Simulation summary

Compound & Case & Functional & Remark & Weight of Pt-centered 6s orbitals in the vertical-ionization hole orbital [%] & Weight of Pt-centered 5d orbitals in the vertical-ionization hole orbital [%] & Weight of H-centered 1s orbitals in the vertical-ionization hole orbital [%] & rms radius of the hole orbital for vertical ionization [Å] \\
\hline
gaseous PtH & name: platinum monohydride & ωB97M-V//ωB97X-D3(BJ) & spin-contaminated & 48 & 43 & 8 & 1.4 \\